First-principles data

At the RPBE + defect scattering theory level, a scandium self-interstitial (Sc<sub>i</sub>) in ScAl<sub>3</sub> (Pm-3m, No. 221) (after kicking one aluminum atom out of its site) (remark: not checked against measurements; less reliable, as a host atom has left its site) shows a dilute-limit defect resistivity per at.% of 26.3 μΩ cm per at.%.
At the r2SCAN level, an O atom (bonded to 1 In and 2 Ga; 3.81 Å from the defect) at interstitial H (charge +1; as a hydroxyl; nearest metals Zn at 2.4 Å, Ga at 2.4 Å, In at 2.4 Å, Ga at 2.8 Å and In at 2.8 Å) in amorphous In-Ga-Zn oxide (In:Ga:Zn = 1:2:1) (remark: such values missed their lab check; a learned potential made the glass) shows an electric quadrupole coupling constant C_Q of the O-17 nucleus of 5.34 MHz and an EFG asymmetry parameter η of 0.36.
According to HSE06 on r2SCAN geometries, one additional Mg atom in an sp²-bonded amorphous BN network (ground-state site in each structural model, averaged over models) (remark: not checked against measurements; the glass is a bond-switching model; a charge between them is left out, as it didn't stay on the guest) has a (2+/0) defect level above the top of the valence band of 1.07 eV.
At the LAK on r2SCAN geometries level, an O atom (bonded to 3 In; 2.79 Å from the defect) at an O vacancy holding one H (charge +1; as H on metal; the missing O was bonded to 3 In; nearest metals In at 2.0 Å, In at 2.5 Å, Zn at 2.8 Å, In at 2.9 Å and In at 3.3 Å) in amorphous InGaZnO_x (In/Ga/Zn molar ratio 4/2/3) (remark: such values missed their lab check; a learned potential made the glass) shows an electric quadrupole coupling constant C_Q of the O-17 nucleus of 5.23 MHz.
At the scalar-relativistic ωB97M-V level, the As + Se system (two neutral atoms in free space) (state: lowest found, energy reference: free atoms) (remark: not checked against measurements) shows an energy relative to the separated atoms at R = 0.6 Å of 1014.9 eV, an energy relative to the separated atoms at R = 0.7 Å of 568.5 eV, an energy relative to the separated atoms at R = 0.8 Å of 326.4 eV, an energy relative to the separated atoms at R = 0.9 Å of 197.7 eV, an energy relative to the separated atoms at R = 1 Å of 124.8 eV and an energy relative to the separated atoms at R = 1.1 Å of 80.32 eV.
At the PBEsol + Boltzmann transport with a constant relaxation time level, Ba5Ga5Sn (P-6m2) (r2SCAN structure) (remark: the same calculation in r2SCAN missed its lab check on Hall coefficients for a constant mean free path; may not be converged) shows an ordinary low-field Hall coefficient R<sub>H</sub> for B ∥ a at 295 K (negative for electrons) of 12.8 ×10⁻¹⁰ m³/C, a normal Hall coefficient at 295 K in a weak magnetic field parallel to c (negative for n-type conduction) of -11.8 ×10⁻¹⁰ m³/C and an orientation-averaged normal Hall coefficient at 295 K (low field, negative for n-type conduction) of 4.58 ×10⁻¹⁰ m³/C.
At the r2SCAN with half a core hole level, an O atom (of a hydroxyl; neighbours Zn at 1.98 Å (which has 4 O), Zn at 1.99 Å (5 O), In at 2.13 Å (5 O); H at 1.030 Å; 1.03 Å from the defect) at interstitial H (charge +1; as a hydroxyl; nearest metals Zn at 2.4 Å, Zn at 2.5 Å, Zn at 2.6 Å, Ga at 2.6 Å and In at 2.6 Å) in a-InGaZnO<sub>4</sub> (cooling rate 270 K/ps) (remark: such values missed their lab check; a learned potential made the glass) shows an O K-edge XAS onset shift vs. the same atom in the defect-free structure of 2.09 eV and a centre-of-gravity shift of the O K-edge absorption spectrum with respect to the same atom in the defect-free cell of 2.02 eV.
At the HSE06 level, the Σ21 (541)[-111] symmetric tilt grain boundary in diamond-cubic Si (remark: from thin grains and few k-points, so it can be tenths of an eV off; the cell has a built-in field; may depend on the cell's size) shows a computed Eg of 1.41 eV, a highest occupied state energy referenced to the bulk valence-band maximum of -0.05 eV and a lowest unoccupied level relative to the bulk conduction band minimum of 0.22 eV.
At the r2SCAN+rVV10 level, Sc-doped wurtzite GaN with Sc on 8.33% of cation sites (film orientation (0001), -3% biaxial strain, single quasi-random Ga<sub>44</sub>Sc<sub>4</sub>N<sub>48</sub> supercell, mono-domain) shows an electronic (clamped-ion) part of the piezoelectric coefficient e33 of -1.00 C m⁻², a relaxed-ion minus clamped-ion piezoelectric constant e33 of 1.51 C m⁻² and an elastic constant C33 without internal-strain relaxation of 489 GPa.
At the harmonic transition-state theory on RPBE//rev-vdW-DF2 level, Rh(c-CCHCHCHCH)* → Rh* + c-CCHCHCHCH* on Rh(111) shows a base-10 logarithm of the forward reaction rate constant in s⁻¹ at 200 °C of 3.6, a base-10 logarithm of the forward reaction rate constant in s⁻¹ at 300 °C of 5.2, a base-10 logarithm of the forward reaction rate constant in s⁻¹ at 400 °C of 6.3 and a log10 of the backward rate constant in site⁻¹ s⁻¹ at 300 °C and unit coverages of 11.5.
According to r2SCAN+rVV10//rev-vdW-DF2, dissociation of adsorbed Al(C<sub>2</sub>H<sub>5</sub>)Cl<sub>2</sub> into adsorbed Al(C<sub>2</sub>H<sub>5</sub>)Cl and an adsorbed Cl atom on Al-terminated γ-TiAl(110) (remark: the same calculation in rev-vdW-DF2 missed its lab check; the slab's lower magnetic state isn't used) has an E<sub>a</sub> from the adsorbed reactant of 0.26 eV and a transition-state level on the energy profile, with the gas-phase reactant as zero of -1.68 eV.
According to r2SCAN+rVV10, wurtzite AlN with Mg on 33.3% of the cation sites and Ta on 16.7% of the cation sites (stress-free, one quasi-random Al24Mg16Ta8N48 cell, single domain) has an elastic constant C33 without internal-strain relaxation of 379 GPa.
According to r2SCAN+rVV10, the reaction O-[C5H15N2Si]* + MoO2Cl2 → O-MoOCl2(O[C5H15N2Si])* at a full inhibitor layer of tris(dimethylamino)(methyl)silane (bound by SiMe(NMe2)3 + H* → SiC5H15N2* + C2H7N; 1.4 per nm²) on OH-terminated amorphous SiO<sub>2</sub> (4.1 OH nm⁻²) (slab cell with a surface area of 1.45 nm²) (remark: an unconfirmed saddle; one patch of a glass that a learned potential made; other bonds change too; the slab has a lower form) has a shorter of the two reacting Si-O distances at the TS of 1.68 Å, a longer reacting Si-O distance at the transition state of 2.13 Å and an interatomic distance between the reacting molybdenum and oxygen atoms at the transition state of 2.60 Å.
According to PBEsol (partly with r2SCAN force constants) + T-matrix and Boltzmann transport, O on N's site in wurtzite AlN (P63mc) (charge -1, O relaxed off the site, no free-carrier scattering, 1e20 defects/cm³, 300 K, relaxation-time approximation) (remark: the same calculation in r2SCAN missed its lab check on dopants that give free carriers; the defect's scattering is probably a little low) has a cut-off frequency below which phonon modes account for 50% of the lattice heat conduction of 5.8 THz and a phonon MFP at 50% thermal conductivity accumulation of 68 nm.
According to r2SCAN+rVV10 on rescaled rev-vdW-DF2 geometries, Zn substituting for one Si atom at a depth of 4.1 Å in Si-terminated NbSi<sub>2</sub>(10-12) (remark: the same calculation in rev-vdW-DF2 missed its lab check on pure metals) has an E<sub>sub</sub> (Zn replacing Si, solid Zn and Si as references) of 1.15 eV.
According to r2SCAN, Si on N's site next to interstitial H in beta-Si3N4 (P63/m) (charge 0, C1 but nearly Cs symmetry, local vibrational mode: the highest of 2, mainly a stretch of Si-H) has a harmonic wavenumber of 2257 cm-1, an ω<sub>harm</sub> (defect H → D) of 1622 cm-1 and a harmonic vibrational frequency with silicon-30 substituted for silicon-28 at a site 1.48 Å from the defect's hydrogen atom of 2255 cm-1.
At the harmonic transition-state theory on RPBE//rev-vdW-DF2 level, the reaction CHC(CF3)O* → CC(CF3)O* + H* on Ru(0001) shows a base-10 logarithm of the forward reaction rate constant in s⁻¹ at 200 °C of 8.8, a base-10 logarithm of the forward reaction rate constant in s⁻¹ at 300 °C of 9.6, a base-10 logarithm of the forward reaction rate constant in s⁻¹ at 400 °C of 10.2 and a log10 of the backward rate constant in site⁻¹ s⁻¹ at 300 °C and unit coverages of 7.7.
At the r2SCAN level, a Zn atom (neighbours O at 1.90, 1.91, 2.05 and 2.07 Å; nearest metal Ga at 2.81 Å; 2.26 Å from the defect) at an O vacancy (charge +1; the missing O was bonded to 1 Ga and 2 Zn; nearest metals Ga at 1.6 Å, Zn at 1.8 Å, Zn at 2.3 Å, Ga at 3.1 Å and Ga at 3.5 Å) in a-GaZnO (Ga:Zn = 1:1) (remark: a learned potential made the glass; this form is never the stable one in HSE06) shows a l = 0 component of the spin population in the atom's PAW augmentation sphere of -0.003 electrons, a p component of the local spin magnetization in the PAW sphere of -0.002 electrons and an atomic d spin population ρ<sub>d</sub> within the PAW radius of 0.009 electrons.
At the r2SCAN level, wurtzite AlN with Mg on 16.7% of the cation sites and Ge on 16.7% of the cation sites (stress-free, one quasi-random Al32Mg8Ge8N48 cell) (remark: the same calculation in r2SCAN+rVV10 missed its lab check) shows a squared thickness-mode coupling factor k_t² of 5.4 %.
At the HSE06 on r2SCAN geometries level, an O atom (bonded to 1 Ga and 3 Zn; 3.79 Å from the defect) at interstitial H (charge -1; as a hydroxyl; nearest metals Ga at 2.5 Å, Zn at 2.6 Å, Zn at 2.6 Å, In at 2.6 Å and Zn at 2.7 Å) in amorphous InGaZnO_x (In/Ga/Zn molar ratio 1/1/4) (remark: such values missed their lab check; a learned potential made the glass; it may ionize in a larger cell; metals trap two of the electrons, and in HSE06 such forms are almost never as stable as charge +1; the sign means little, as η is near 1) shows an electric quadrupole coupling constant C_Q of the O-17 nucleus of -2.52 MHz.
According to r2SCAN+rVV10, a bilayer of α-In2Se3 (fourfold side down) on α-In2Se3 (fourfold side up) sliding from AcBbA BcCaB to AcBbA CaAbC stacking (under a vertical pressure of 0.5 GPa, sites lettered from the bottom, anions in capitals) (remark: this method missed its lab check; a layer's own planes slip at some shifts, so it may keep its form only by symmetry) has a shear domain wall width (Frenkel-Kontorova model) of 3.23 nm.
At the HSE06 (partly with r2SCAN force constants) + T-matrix and Boltzmann transport level, a tungsten atom occupying a boron lattice site (W<sub>B</sub>) in zincblende BP (defect charge +1, spin moment 2 μ<sub>B</sub>, concentration 1·10²⁰ cm⁻³, neglecting scattering by free electrons and holes) (remark: the same calculation in r2SCAN missed its lab check on dopants that give free carriers; leaves out scattering by the defect's spin or reorientation; from a small supercell, whose images affect the defect strongly) shows a κ<sub>L</sub> at 200 K of 148 W/mK, a κ<sub>L</sub> at 400 K of 95.4 W/mK and a κ<sub>L</sub> at 600 K of 75.5 W/mK.
At the scalar-relativistic PBE0 level, an isolated pair of neutral Al atoms (lowest electronic state found, relative to the separate atoms) (remark: not checked against measurements) shows an energy relative to the separated atoms at R = 1.4 Å of 12.66 eV, an energy relative to the separated atoms at R = 1.5 Å of 8.775 eV, an energy relative to the separated atoms at R = 1.6 Å of 5.785 eV, an energy relative to the separated atoms at R = 1.8 Å of 1.839 eV, an energy relative to the separated atoms at R = 2 Å of -0.226 eV and an energy relative to the separated atoms at R = 2.2 Å of -1.163 eV.
According to HSE06-D3(BJ)//r2SCAN+rVV10, the reaction Cl* + H* → HCl(g) (recombinative desorption) at neighbouring atoms of two dimers in one row (Ge-Cl and Ge-H) on H/Ge(001)-(2×1) (H on the remaining sites, one B at the other end of the first atom's dimer) (hydrogen-free boron atom, 2.56 nm² lateral cell) (remark: r2SCAN+rVV10 missed its lab check on barriers; no saddle was found) has an activation energy of 2.27 eV.